Calculated properties

[r²SCAN] Sr2LiGe3 [Fddd], a is the shortest and c the longest lattice vector: lattice parameter a = 8.661 Å, lattice parameter b = 15.055 Å, cell length c = 18.379 Å
[RPBE on rescaled r²SCAN geometries] Al [Fm-3m], F trapped at a vacancy, F in 3-fold Al coordination (remark: not checked against measurements): Eb of interstitial F to the vacancy (no ZPE, Eb > 0 for attraction) = 0.96 eV, energy released when the vacancy captures an interstitial F atom (positive if exothermic, with r²SCAN zero-point correction) = 0.96 eV
[rev-vdW-DF2 on r²SCAN+rVV10 geometries] Cr/1H-MoS2 monolayer with one upper-face S monovacancy (one Cr atom, no substrate) (remark: the same calculation in r2SCAN+rVV10 missed its lab check): maximum binding energy over all sites, relative to the free atom (positive = bound) = 2.92 eV, energy at the penetration transition state, referenced to the free atom = 0.01 eV, energy at the most stable site relative to an adatom on the pristine sheet = -1.54 eV, energy change from an adatom on the pristine sheet to the transition state for crossing the sheet = 1.39 eV
[DFT-LDA] zinc- and titanium-codoped wurtzite GaN, with 8.33% and 8.33% of cation sites occupied, respectively, zero pressure, one Ga40Zn4Ti4N48 SQS (remark: the same calculation in HSE06 missed its lab check): calculated Eg (counting any defect levels) = 1.56 eV
[r²SCAN] O_i at the θ-CuAl2 (112)[1-10] STGB, GB solute coverage = 1.21 atoms nm⁻² (remark: not checked against measurements; may include another fault beside the boundary; a lower structure may exist): E_seg at the most stable site vs. the same site type in bulk CuAl2 (negative if bound) = -0.20 eV
[transition-state theory on optB88-vdW//r²SCAN+rVV10] clean TiN(100), reaction [C5H7O2]* + MoCl5 → Cl* + [C5H7O2]MoCl4* at a full inhibitor layer of acetylacetone (enol) (bound by Hacac → C5H7O2* + ½ H2; 3.4 per nm²), surface cell area 1.78 nm², p = 10 Pa (remark: not checked against measurements; each molecule is taken to wait as the bound ion; from a constrained structure, not a true saddle; other bonds change too; the adsorbed precursor is ionized, so this holds only at about one per cell; the product can fall back, so it assumes a further step that takes 1 s; with estimated vibrations): base-10 logarithm of the per-site net rate in s⁻¹ at 250 °C, assuming no competing reactions = -12.1, base-10 logarithm of the per-site net rate in s⁻¹ at 400 °C, assuming no competing reactions = -8.6, base-10 logarithm of the per-site net rate in s⁻¹ at 550 °C, assuming no competing reactions = -8.0
[GGA-PBEsol] Ta3AlC2 [P63/mmc], r2SCAN structure: ⟨vF⟩ = 4.77 ×10⁵ m/s
[HSE06 on r²SCAN geometries] amorphous Ga2O3, O atom (neighbours Ga at 1.87 Å (which has 4 O), Ga at 1.90 Å (4 O), Ga at 1.92 Å (4 O); 2.81 Å from the defect) at an O vacancy (charge 0; the missing O was bonded to 3 Ga; nearest metals Ga at 1.5 Å, Ga at 1.6 Å, Ga at 2.2 Å, Ga at 3.4 Å and Ga at 3.5 Å) (remark: such values missed their lab check; a learned potential made the glass): NQCC C_Q for ¹⁷O = 5.90 MHz, electric field gradient asymmetry parameter = 0.61
[HSE06 (partly with r²SCAN force constants) + T-matrix and Boltzmann transport] β-Si3N4, hafnium substituting for silicon (Hf_Si), uncharged defects at 1E20/cm3, mean over crystal directions (remark: the same calculation in r2SCAN missed its lab check; this method makes the pure crystal's conductivity far too high): 300 K thermal resistivity rise due to defects = 13 m K/kW
[harmonic transition-state theory on RPBE//rev-vdW-DF2] the reaction SiC* → C* + Si* on Ir(111): base-10 logarithm of the forward reaction rate constant in s⁻¹ at 200 °C = 10.0, base-10 logarithm of the forward reaction rate constant in s⁻¹ at 300 °C = 10.4, base-10 logarithm of the forward reaction rate constant in s⁻¹ at 400 °C = 10.7, log10 of the reverse rate constant in s⁻¹ at 300 °C, per site at unit coverages = 6.6
[HSE] GaAs, boron diffusing interstitially, path: the lowest for long-range travel, charge +1 (remark: a rival form or path lies close; the same calculation in r2SCAN missed its lab check): lowest eigenvalue of the saddle-point elastic dipole tensor relative to the orientation-averaged ground state (positive for lattice expansion) = -6.1 eV, second-largest eigenvalue of the migration dipole tensor P_sad − ⟨Pgs⟩, ground state averaged over its orientations, positive sign for dilation = 0.1 eV, highest principal value of the activation elastic dipole tensor (saddle point minus orientation-averaged ground state, positive for expansion) = 8.3 eV
[rev-vdW-DF2//r²SCAN+rVV10] amorphous SiO2 with 4.1 OH per 100 Å² of surface, tetrakis(dimethylamido)zirconium adsorbed on a full inhibitor layer of bis(dimethylamino)dimethylsilane (bound by SiMe2(NMe2)2 + H* → SiC4H12N* + C2H7N; 2.1 per nm²), simulation cell cross-section 1.45 nm² (remark: not checked against measurements; one patch of a glass that a learned potential made; the slab has a lower form): adsorption energy for molecular (undissociated) adsorption, negative if favorable = -0.64 eV
[optB88-vdW//rev-vdW-DF2] the reaction AlHI2* → AlHI* + I* on Al/Sc-terminated Al3Sc(111) (remark: the same calculation in rev-vdW-DF2 missed its lab check): activation barrier relative to the adsorbed reactant = 0.11 eV, ETS − E(gas-phase reactant) = -2.11 eV
[HSE06 on r²SCAN geometries] single Cd impurity in carbon-doped silicon oxide (SiCOH) with 25% CH2 bridging, net charge +2, Fermi energy at midgap, cell average over ground-state sites (remark: not checked against measurements; the glass is a bond-switching model): solution energy relative to a free Cd atom = 3.07 eV
[HSE06 on r²SCAN geometries] amorphous In-Ga-Zn oxide (In:Ga:Zn = 2:2:1), O atom (bonded to 3 In and 1 Zn at 2.15 to 2.23 Å), defect-free, quenched sample 7 (remark: such values missed their lab check; a learned potential made the glass): NQCC C_Q for ¹⁷O = 2.25 MHz
[PBEsol ΔSCF on r²SCAN+rVV10 geometries] bare Ru(0001), O atom (bonded to C and Si, and to Ru of the surface) of intact adsorbed SiMe3(OMe), coverage 0.99 per nm² (remark: not checked against measurements): core-level O 1s binding-energy shift (relative to O bonded to C and Si in gaseous SiMe3(OMe), after adding the adsorbate-free surface's work function) = 0.03 eV
[HSE06-D3(BJ)//r²SCAN+rVV10] bare p(2×2)-reconstructed Si(100) surface (buckled dimers), etch step SF4(g) → F (on 1 Si) + SF3 (on 1 Si) (SF4 breaking its S-F bond), supercell cross-section 1.18 nm² (remark: not checked against measurements): ΔE_ads prior to reaction (< 0 when bound) = -0.42 eV, energy change on forming the product from the separated reactants = -3.94 eV
[LAK on r²SCAN geometries] amorphous In-Ga oxide (In:Ga = 1:1), In atom (bonded to 4 O; to 5 O without the defect; 2.72 Å from the defect) at an O vacancy (charge +2; the missing O was bonded to 2 In and 1 Ga; nearest metals In at 2.1 Å, In at 2.7 Å, Ga at 3.0 Å, Ga at 3.1 Å and Ga at 3.2 Å) (remark: such values missed their lab check, which had only other elements; a learned potential made the glass; includes a lasting rearrangement of the glass; the sign means little, as η is near 1): QCC C_Q for In-115 = -240 MHz
[scalar-relativistic Hartree-Fock] isolated neutral Mo–W diatomic system, lowest state found, impact parameter b = 0, vs. Ecm (remark: not checked against measurements; lacks spin-orbit coupling, which matters here): r_min(E = 3 eV) = 1.951 Å, r_min(E = 10 eV) = 1.636 Å, r_min(E = 30 eV) = 1.400 Å, r_min(E = 100 eV) = 1.158 Å
[PBE0-D3(BJ)//ωB97X-D3(BJ)] the gas-phase ligand exchange SiHCl3 + AlH(CH3)2 → SiH2Cl2 + Al(CH3)2Cl (remark: not checked against measurements): enthalpy change of the reaction at 298 K = -78.2 kJ mol⁻¹
[transition-state theory on rev-vdW-DF2//r²SCAN+rVV10] bare InP (110) surface, reaction SiH4(g) → SiH3* + H* (dissociative adsorption; SiH3 goes to the P atom and H to the In atom) at two top atoms that surface each other across a trough (bare In and bare P), slab area 1.47 nm² per cell (remark: r2SCAN+rVV10 missed its lab check on barriers): log10 of the reaction rate per free site (s⁻¹) from the gas phase at 1 Torr and 400 °C = 1.0, log10 of the reaction rate per free site (s⁻¹) from the gas phase at 1 Torr and 550 °C = 1.2, log10 of the reaction rate per free site (s⁻¹) from the gas phase at 1 Torr and 700 °C = 1.4, lg(k/s⁻¹) for passage over the barrier from the adsorbed state at 400 °C = 7.7, lg(k/s⁻¹) for passage over the barrier from the adsorbed state at 550 °C = 8.2, lg(k/s⁻¹) for passage over the barrier from the adsorbed state at 700 °C = 8.6
[PBEsol + Boltzmann transport with a constant mean free path] AuTlSb [Pna21], r2SCAN structure, axes c < a < b (remark: the same calculation in r2SCAN missed its lab check; without dispersion, so weakly bound layers or chains may lie too far apart; so anisotropic that a polycrystal's value can lie far from the mean): ordinary RH (B ∥ a, B → 0, 295 K) = 19.3 ×10⁻¹⁰ m³/C, ordinary Hall coefficient R0 at 295 K in a weak field parallel to b (negative for electron-like carriers) = 18.4 ×10⁻¹⁰ m³/C, ordinary weak-field Hall coefficient at 295 K with the field along the c axis (negative for electron-like carriers) = 11.8 ×10⁻¹⁰ m³/C, directionally averaged low-field Hall coefficient R0 at T = 295 K = 16.5 ×10⁻¹⁰ m³/C
[r²SCAN+rVV10 with PBEsol's Born charges and ε∞] perovskite-type BaTiO3 in which germanium replaces 1 of the titanium atoms in 8 formula units, single-domain R3m phase at 0 K, strain fixed at the stress-free geometry, pseudocubic a ≤ b ≤ c (remark: this method missed its lab check; seems to include a switch that may be irreversible; the cell is polar, so this may be a frozen ferroelectric's response): large-signal permittivity along c over ±1 MV/cm = 242, field-induced polarization at 1 MV/cm along c (stiffer field polarity) = 4.77 μC cm⁻², stored energy density at 1 MV/cm along c (stiffer field polarity) = 2.23 J/cm³, ΔPc at 1 MV/cm (E ∥ c, softer sense) = 37.95 μC cm⁻², electrostatic energy density stored under a field of 1 MV/cm applied in the softer sense of the c axis = 3.59 J/cm³
[optB88-vdW//r²SCAN+rVV10] amorphous Al2O3 with 7.2 OH per 100 Å² of surface, reaction O-H* + AlMe2(OiPr) → O-AlMe2* + iPrOH (AlMe2(OiPr) = isopropoxodimethylaluminium) at a full inhibitor layer of acetylacetone (enol) (bound by Hacac + OH* → C5H7O2* + H2O; 3.6 per nm²), less one molecule per cell,, simulation cell cross-section 1.11 nm² (remark: not checked against measurements; from a constrained structure, not a true saddle; one patch of a glass that a learned potential made; the slab has a lower form): transition-state energy relative to the separated reactants = -0.98 eV, ETS − EIS, with the adsorbed state as initial state (IS) = 0.46 eV, transition-state destabilization by the inhibitor (positive if raised), inhibited minus uninhibited surface at their respective best sites = 1.43 eV